PBEsol run on Li2NiCuO4 (Imma) finished: mean density of states in a window of roughly ±0.4 eV centred on E_F = 0.399 states/eV per atom, largest local spin magnetic moment μ_spin = 0.383 μB, energy relative to the I-4m2 phase = 7.85 meV/atom
PBEsol run on NbLuO4 (P-4m2, no. 115), on the lattice of ScNbO4 (remark: without LO-TO splitting) finished: ω_max(Γ) = 688 cm^-1